Calculated properties

Compound & Space group & Theory & Remark & Density [g/cm³] \\
\hline
orthorhombic Sr5Ag2N & Fmmm, #69 & r2SCAN+rVV10 & elastically unstable & 4.08 \\
monoclinic La6CoIn2 & C2/m, #12 & r2SCAN & - & 6.51 \\